DFT results

Q: What does GGA-PBEsol give for a neutral Cs interstitial in Cs2ScCoBr6 (space group P-3m1) (vs. pure elements, 30 atoms/cell)?
A: The formation energy is 1.07 eV.